First-principles data

Within r²SCAN on HSE06 geometries, N on O's site next to Ti on Hf's site in monoclinic HfO2 [P21/c] (charge +2, spin 1/2, on the O site with 3 Hf at a mean 2.08 Å, about C1 symmetry, nucleus: Hf with 7 O at 2.02 to 2.25 Å, 3.04 Å from the atom with the most spin) is found to have an atomic spin population (Voronoi partitioning) of 0.011 electrons. The band of the O-H stretch of hydrogen-bonded OH bonded to Si (one mode per cell) at the reacting site before the step O-Hf(OMe)3* → O-HfH(OMe)2* + H2C=O (earlier: Hf(OMe)4 monomer binds at O-H and loses OMe as MeOH) on SiO2(101) (α-cristobalite, 4.9 single silanols/nm²) (1.6 nm² cell) was studied in rev-vdW-DF2 (remark: such values missed their lab check in r2SCAN+rVV10), where its harmonic vibrational frequency equals 3260 1/cm. Within harmonic transition-state theory on r²SCAN+rVV10//rev-vdW-DF2, the reaction Ru(C6H6)(chd)* + O* → Ru(cyclo[CCHCHCHCHCH])(chd)* + OH* on Ru(0001) precovered with 7.5 O per nm² (1.59 nm² cell, chd: 1,3-cyclohexadiene) (remark: the same calculation in rev-vdW-DF2 missed its lab check on clean surfaces' barriers; a lower path, on which other bonds change too, may exist; may be too fast, as any rise to the separated fragments isn't counted) is found to have a lg(kf/s⁻¹) at 200 °C, site-normalised, unit coverages of -4.3, a lg(kf/s⁻¹) at 300 °C, site-normalised, unit coverages of -1.3 and a lg(kf/s⁻¹) at 400 °C, site-normalised, unit coverages of 0.9. Within hybrid DFT (HSE06), N on O's site next to a vacancy of O in theta-Al2O3 [C2/m] (charge 0, spin 1/2, on the O site with 3 Al at a mean 1.83 Å and the O site with 4 Al at a mean 1.93 Å, about Cs symmetry, nucleus: O with 3 Al at 1.76 to 1.89 Å, 3.43 Å from the atom with the most spin, mean of 2 alike) (remark: this charge is never the stable one) is found to have an isotropic ¹⁷O hyperfine constant A_iso of -11.0 MHz, a uniaxial hyperfine constant b of the oxygen-17 nucleus (A∥ = a + 2b) of -2.04 MHz, a ¹⁷O quadrupole coupling constant of 3.56 MHz, a nuclear quadrupole coupling asymmetry η of 0.10, an atomic spin population (Voronoi partitioning) of 0.018 electrons and a spin-up minus spin-down s occupation in the atom's PAW sphere of 0.001 electrons.